Formula  Space group  System  Method  Remark  Binding energy (positive if they attract) [eV]
Cu  Fm-3m  Al-B pair (Al on Cu's site and interstitial B), 108-site supercell, 4.06 Å apart, sharing 1 host neighbour, B beside 6 Cu  DFT (r2SCAN)  not checked against measurements; the lone B has another site of nearly the same energy; may not be converged with the k-mesh  0.008